Calculated properties

Within r²SCAN, K3RbAu2Sb2 [Pm] is found to have a bulk elastic modulus of 18 GPa. Cs<sub>3</sub>FH<sub>2</sub> [Immm] was studied in SevenNet-l3i5 (machine-learned potential), where its bulk elastic modulus equals 5 GPa. ReRh<sub>2</sub> [Immm] was studied in MACE-MPA-0 (machine-learned potential), where its bulk elastic modulus equals 317 GPa. MoSe<sub>2</sub>Te<sub>2</sub>W [P-6m2] was studied in rVV10, where its bulk elastic modulus equals 46 GPa.